Simulation summary

crystal; space group; method; D(E) averaged from about 0.4 eV below to about 0.4 eV above E_F [states/eV per atom]
triclinic Ti₂IrAl₂; P1̄; v2-sregTM; 0.736